Computed values

Ba7Zr(BO3)6 (R-3), (11-20) surface, ending in half a plane of Ba2O2 over Ba
functional: r²SCAN
out-of-plane displacement of outer barium atoms (positive away from the slab centre): -0.22 Å
out-of-plane displacement of outer oxygen atoms (positive away from the slab centre): -0.18 Å

Ca1 Fe1 N1 P1 (P4/nmm, No. 129), (100) surface plane, outermost layer Ca1 Fe1 N1 P1, subsurface Ca1 Fe1 N1 P1
functional: r²SCAN
out-of-plane displacement of outer calcium atoms (positive away from the slab centre): -0.13 Å
out-of-plane displacement of outer iron atoms (positive away from the slab centre): -0.16 Å
out-of-plane displacement of outer phosphorus atoms (positive away from the slab centre): 0.08 Å
out-of-plane displacement of outer nitrogen atoms (positive away from the slab centre): -0.14 Å

Al1 Se3 Si1 (P3̄1m, No. 162), (101̄2) surface plane, outermost layer half a layer of Se, subsurface half a layer of Se, AlSi, half a layer of Se and 2 Se
functional: r2SCAN+rVV10
out-of-plane displacement of outer selenium atoms (positive away from the slab centre): -0.06 Å

Al1 N1 Zr3 (Cmcm, No. 63), (010) surface plane, outermost layer half a layer of Al, subsurface 2 Zr
functional: r²SCAN
out-of-plane displacement of outer aluminum atoms (positive away from the slab centre): -0.12 Å

Cu1 La2 Sc1 Te5 (Cmc2₁, No. 36), (010) surface plane, outermost layer Te, subsurface ScTe
functional: r2SCAN+rVV10
out-of-plane displacement of outer tellurium atoms (positive away from the slab centre): 0.10 Å

C₃H₈Cl₅N₂NaO₂Os (P1̄, No. 2), (100) surface plane, outermost layer Cl (out of H₂ClO), subsurface H₂O (out of H₂ClO) and Cl
functional: r2SCAN+rVV10
out-of-plane displacement of outer chlorine atoms (positive away from the slab centre): 0.02 Å

Ge1 Mg3 N1 (Pm3̄m, No. 221), (111) surface plane, outermost layer half a layer of N, subsurface Mg₃Ge
functional: r²SCAN
out-of-plane displacement of outer nitrogen atoms (positive away from the slab centre): -1.92 Å

Ga4NbO8 (C2/m), (010) surface, ending in Ga4NbO8 over Ga4NbO8
functional: r²SCAN
out-of-plane displacement of outer niobium atoms (positive away from the slab centre): -0.43 Å